r2SCAN predicts that Ag5 Ca1 (No. 191) has a r2SCAN resistivity of a square wire of width 8 nm at 300 K of 12.2 micro-ohm cm.
r2SCAN gives Ga2 Y1 (No. 191) a r2SCAN resistivity of a square wire of width 8 nm at 300 K of 37.7 micro-ohm cm.
r2SCAN gives NbW3C3N (Pmm2) a r2SCAN resistivity of a square wire of width 8 nm at 300 K of 43.5 micro-ohm cm.
r2SCAN gives B1 Nd1 Pt3 (No. 99) a r2SCAN resistivity of a square wire of width 8 nm at 300 K of 37.7 micro-ohm cm.
r2SCAN predicts that B2 In1 Ti2 (No. 187) has a r2SCAN resistivity of a square wire of width 8 nm at 300 K of 23.6 micro-ohm cm.
r2SCAN predicts that Al6 Cu3 Y2 Zn8 (No. 166) has a r2SCAN resistivity of a square wire of width 8 nm at 300 K of 33.5 micro-ohm cm.
r2SCAN predicts that Mo2B (I4/m) has a r2SCAN resistivity of a square wire of width 8 nm at 300 K of 35.9 micro-ohm cm.
r2SCAN gives B8 Mg3 Sc1 (No. 191) a r2SCAN resistivity of a square wire of width 8 nm at 300 K of 18.7 micro-ohm cm.
r2SCAN gives KBaAu4 (P6/mmm) a r2SCAN resistivity of a square wire of width 8 nm at 300 K of 31.8 micro-ohm cm.
r2SCAN predicts that LiSn2As2 (R-3m) has a r2SCAN resistivity of a square wire of width 8 nm at 300 K of 109.8 micro-ohm cm.
r2SCAN predicts that HfTi2B6 (P6/mmm) has a r2SCAN resistivity of a square wire of width 8 nm at 300 K of 27.4 micro-ohm cm.
r2SCAN predicts that V2Mo (P-3m1) has a r2SCAN resistivity of a square wire of width 8 nm at 300 K of 23.8 micro-ohm cm.
r2SCAN gives Al5 Cu3 La2 (No. 99) a r2SCAN resistivity of a square wire of width 8 nm at 300 K of 31.1 micro-ohm cm.
r2SCAN predicts that Al1 Ni3 Te2 (No. 194) has a r2SCAN resistivity of a square wire of width 8 nm at 300 K of 25.6 micro-ohm cm.
r2SCAN predicts that Mg1 Sc1 Zn2 (No. 225) has a r2SCAN resistivity of a square wire of width 8 nm at 300 K of 18.8 micro-ohm cm.
r2SCAN gives HfSiAs (P4/nmm) a r2SCAN resistivity of a square wire of width 8 nm at 300 K of 29.4 micro-ohm cm.
r2SCAN gives Cu2 Li1 Pt2 (No. 166) a r2SCAN resistivity of a square wire of width 8 nm at 300 K of 7.5 micro-ohm cm.
r2SCAN predicts that ordered Zr0.5Ti0.5C (No. 166) has a r2SCAN resistivity of a square wire of width 8 nm at 300 K of 45.5 micro-ohm cm.
r2SCAN gives B6 Hf1 Li1 Mg1 (No. 187) a r2SCAN resistivity of a square wire of width 8 nm at 300 K of 17.5 micro-ohm cm.
r2SCAN predicts that B8 Hg1 Ti5 (No. 187) has a r2SCAN resistivity of a square wire of width 8 nm at 300 K of 18.9 micro-ohm cm.
r2SCAN predicts that Ga3 Lu1 (No. 221) has a r2SCAN resistivity of a square wire of width 8 nm at 300 K of 25.2 micro-ohm cm.
r2SCAN gives Al1 Dy1 Ga1 (No. 194) a r2SCAN resistivity of a square wire of width 8 nm at 300 K of 37.1 micro-ohm cm.
r2SCAN gives N2 Sc2 Ti1 (No. 164) a r2SCAN resistivity of a square wire of width 8 nm at 300 K of 33.8 micro-ohm cm.
r2SCAN predicts that Pa1 Ru2 Y2 (No. 15) has a r2SCAN resistivity of a square wire of width 8 nm at 300 K of 279.2 micro-ohm cm.
r2SCAN predicts that Ti4Ag9C3 (P-3m1) has a r2SCAN resistivity of a square wire of width 8 nm at 300 K of 16.3 micro-ohm cm.
r2SCAN predicts that Bi1 Ir3 Sn2 (No. 189) has a r2SCAN resistivity of a square wire of width 8 nm at 300 K of 8.6 micro-ohm cm.
r2SCAN predicts that Al10 Ga3 Hf1 Lu1 Zn1 (No. 99) has a r2SCAN resistivity of a square wire of width 8 nm at 300 K of 20.5 micro-ohm cm.
r2SCAN predicts that Al2 Li1 Pt1 (No. 225) has a r2SCAN resistivity of a square wire of width 8 nm at 300 K of 17.5 micro-ohm cm.
r2SCAN predicts that KMgB4 (P6/mmm) has a r2SCAN resistivity of a square wire of width 8 nm at 300 K of 20.7 micro-ohm cm.